Simulation summary

Task: estimate the r2SCAN result for WCr3B2 (Fmm2).
Answer: optical reflectivity R at 450 nm 54 %, optical reflectivity R at 550 nm 57 %, optical reflectivity R at 633 nm 58 % and optical reflectivity R at 650 nm 58 %

Task: estimate the r2SCAN result for CuPd12Sn3 (P4/mmm).
Answer: mean Bader basin volume V_Bader of Pd 16.0 Å³, mean Bader basin volume V_Bader of Cu 11.6 Å³ and mean Bader basin volume V_Bader of Sn 15.4 Å³

Task: estimate the r2SCAN result for CoNiCu2 (R3m).
Answer: N_3d(EF) of Co in states/(eV·Co atom) 0.77, N_3d(EF) of Ni in states/(eV·Ni atom) 0.88 and N_3d(EF) of Cu in states/(eV·Cu atom) 0.10

Task: estimate the r2SCAN result for CCoGaY2 (P4/mmm).
Answer: interband part of Im ε(ω) at a photon energy of 0.5 eV 71, interband part of Im ε(ω) at a photon energy of 0.75 eV 49, interband part of Im ε(ω) at a photon energy of 1 eV 23, interband part of Im ε(ω) at a photon energy of 1.25 eV 26, interband part of Im ε(ω) at a photon energy of 1.5 eV 20 and interband part of Im ε(ω) at a photon energy of 2 eV 20

Q: What does r2SCAN give for PtTaV2 (Ama2) (remark: metallic, and in good metals electrons carry most of the heat)?
A: The K/G is 1.94, the vl is 5.29 km s⁻¹, the transverse sound velocity is 2.92 km s⁻¹, the Debye velocity is 3.26 km s⁻¹, the θD is 393 K and the κ_min is 1.0 W/m-K.

Q: What does r2SCAN+U shifted to the HSE06 gap give for Nb3O6Ti (R-3)?
A: The refractive index perpendicular to the c axis at 589 nm is 3.64 and the nc(589 nm) is 3.25.

Q: What does r2SCAN give for Hf2RhSc (Immm)?
A: The absolute value of eQV_zz/h at the hafnium nucleus is 1450 MHz, the maximum hafnium nuclear quadrupole resonance (NQR) frequency is 294 MHz, the electric field gradient Vzz at Rh is -5.04 ×10²¹ V/m² and the rhodium electric field gradient (EFG) asymmetry parameter is 0.29.

Q: What does r2SCAN give for AgCu2F8In (I-4)?
A: The electron band mass is 10.00 m0.

Task: estimate the r2SCAN result for AlCu2Sr (P6_3/mmc).
Answer: enthalpy of formation -0.26 eV atom⁻¹

Q: What does r2SCAN give for MnB (Cmcm)?
A: The mean atoms-in-molecules (AIM) charge on Mn is 0.69 e and the mean atoms-in-molecules (AIM) charge on B is -0.69 e.

Task: estimate the r2SCAN+U shifted to the HSE06 gap result for Bi2FeMnO6 (P1).
Answer: n(589 nm) at 64° from the b axis 2.46, n(589 nm) at 26° from the b axis 2.57 and refractive index for 589 nm light polarised at an angle of 10° to the a-axis 2.62

Task: estimate the r2SCAN result for Ag2AuSc (I-4m2).
Answer: C_abs/V of a small sphere in water (400–700 nm) 22 μm²/μm³ and C_abs/V of a small sphere in water (700–1350 nm) 6.4 μm²/μm³

Task: estimate the r2SCAN result for MgCo4Al8 (I4/mmm).
Answer: relative change in magnetic moment per unit volumetric strain, (dM/M)/(dV/V) 2.46 and inverse volume compressibility 133 GPa

Q: What does HSE06 give for Cs2GeO3 (P2_1/c)?
A: The calculated energy gap is 4.78 eV.

Q: What does r2SCAN+rVV10 give for Fr3NbS3Te (R3m)?
A: The ab-plane effective electron mass is 1.5 m0 and the me* along c is 0.93 m0.

Q: What does r2SCAN+U give for NpO6TaTl (Imma)?
A: The atomic volume is 17.2 Å³/atom.